Simulation summary

the reaction Rh(CH2CHCH2)3* → Rh(CH2CHCH2)2(CH2CHCH)* + H* on Rh(100)
functional: harmonic transition-state theory on rev-vdW-DF2
remark: this method missed its lab check on barriers; it probably has a faster way to split
log10 of the reaction probability per collision from the gas (300 °C): 0.0

reaction Mo(PhMe)2* → Mo(PhMe)* + PhMe* on Mo(110) precovered with 9.1 O per nm², periodic surface cell of 1.75 square nanometres
functional: harmonic transition-state theory on rev-vdW-DF2
remark: this method missed its lab check on clean surfaces' barriers; the barrier may be too high, as the path starts above the reactants' lowest state; the path may rise further; any barrier to entering the layer is left out; only an estimate, as no saddle converged; may be too fast, as any rise to the separated fragments isn't counted
log10 of the reaction probability per collision from the gas (300 °C, if the layer doesn't block it): -5.4

splitting of surface-bound H2O into surface-bound OH and one H adatom on Ru(10-15) with C6H5C2H5 preadsorbed at an areal density of 1.8 nm⁻², 1.69 nm² cell, PhEt: ethylbenzene
functional: harmonic transition-state theory on RPBE//rev-vdW-DF2
remark: any barrier to entering the layer is left out
log10 of the reaction probability per collision from the gas (300 °C, if the layer doesn't block it): -5.1

IrCl3* dissociation to IrCl2* + Cl* on B/Ir(111) with 21.3 B atoms/nm², 1.03 nm² cell
functional: harmonic transition-state theory on optB88-vdW//rev-vdW-DF2
remark: the same calculation in rev-vdW-DF2 missed its lab check on clean surfaces' barriers; the barrier may be too high, as the path starts above the reactants' lowest state; the saddle has no imaginary mode on a rigid slab; the surface itself rearranges; the search may have missed a lower arrangement of the layer; may be too fast, as any rise to the separated fragments isn't counted
log10 of the reaction probability per collision from the gas (300 °C): 0.0

reaction Co(acac)2* → Co(CH3C(O)CHC(CH2)O)(acac)* + H* on Co/Si-terminated CoSi(100) precovered with 2.6 N(CH3)2 per nm², 1.56 nm² cell, acac: acetylacetonate
functional: harmonic transition-state theory on RPBE//rev-vdW-DF2
remark: may be too fast, as any rise to the separated fragments isn't counted
log10 of the reaction probability per collision from the gas (300 °C, if the layer doesn't block it): -35.3